Calculated properties

AM05 gives Ag3VTe4 in P-43m a formation energy of -0.03 eV/atom.
r²SCAN+D3(BJ) predicts that WMo$_{2}$S$_{5}$Te in No. 8 has a formation energy of -0.89 eV/atom.
PBEsol gives YLuB$_{2}$ in No. 2 a formation energy of -0.43 eV/atom.
PET-OMat-S (machine-learned potential) predicts that SrScAg5 in I-4m2 has a formation energy of -0.19 eV/atom.
PBEsol predicts that La$_{4}$Pt in No. 10 has a formation energy of -0.34 eV/atom.
MACE-MPA-0 (machine-learned potential) predicts that TiCuIn in P63/mmc has a formation energy of -0.09 eV/atom.
r²SCAN predicts that YCu$_{4}$Ag in No. 216 has a formation energy of -0.23 eV/atom.
PBEsol predicts that WAu3 in Pmmm has a formation energy of 0.31 eV/atom.
SevenNet-l3i5 (machine-learned potential) predicts that CuZnHgBS$_{4}$ in No. 82 has a formation energy of -0.39 eV/atom.
optB88-vdW predicts that VB$_{3}$ in No. 166 has a formation energy of -0.39 eV/atom.
PBEsol predicts that BaIr$_{2}$Co in No. 160 has a formation energy of 0.02 eV/atom.
LDA predicts that AlIn$_{3}$Si$_{2}$S$_{2}$ in No. 5 (remark: doubtful: it includes the strain energy of another functional's geometry) has a formation energy of -0.24 eV/atom.
vdW-DF3-opt1 gives H$_{5}$NF$_{2}$ in No. 44 a formation energy of -1.15 eV/atom. As measured, H5NF2 (solid, Pmna) has a formation enthalpy of -191.9 kcal/mol, or -1.04 eV/atom (single crystal, 298 K).
PBEsol gives Pd$_{4}$SiGe$_{3}$ in No. 25 a formation energy of 0.37 eV/atom.
LDA predicts that HfZrSe$_{2}$Te$_{2}$ in No. 164 (remark: doubtful: it includes the strain energy of another functional's geometry) has a formation energy of -1.08 eV/atom.
RPA@r²SCAN gives TiSi$_{3}$C$_{4}$ in No. 156 a formation energy of -0.21 eV/atom.
SCAN+rVV10 gives Hf$_{4}$ZnAlN$_{2}$ in No. 187 (remark: doubtful: it includes the strain energy of another functional's geometry) a formation energy of -1.17 eV/atom.
SevenNet-0 (machine-learned potential) predicts that Sr$_{5}$Te$_{4}$Se in No. 12 has a formation energy of -1.81 eV/atom.
r²SCAN+rVV10 gives Ge2S2SeTe in P3m1 a formation energy of -0.16 eV/atom.
r²SCAN+rVV10 predicts that Y$_{2}$Mn$_{2}$CoNiGe$_{4}$ in No. 21 has a formation energy of -0.65 eV/atom.
PET-OMAD-S (machine-learned potential) predicts that Ga$_{5}$As$_{2}$Sb$_{3}$ in No. 160 has a formation energy of -0.17 eV/atom.
r²SCAN+rVV10 gives C$_{4}$Ge$_{3}$Si$_{3}$ in No. 44 (remark: doubtful: it includes the strain energy of another functional's geometry) a formation energy of 0.44 eV/atom.
SOGGA gives WIr$_{2}$Ni in No. 123 a formation energy of -0.14 eV/atom.
PET-OMat-S (machine-learned potential) predicts that MnRuAuAl in No. 216 has a formation energy of -0.23 eV/atom.